* tetragonal PtTa [P4/nmm, #129]: PET-OMat-S (machine-learned potential) G_Hill 81.52 GPa, Young's modulus (Voigt–Reuss–Hill average) 218.3 GPa, energy relative to the P4/mmm phase 25.98 meV atom⁻¹, VRH Poisson's ratio 0.339
* tetragonal CdHf5 [P4/mmm, #123], uniaxially strained by +1% along [100]: DFT-LDA calculated Eg 0.00 eV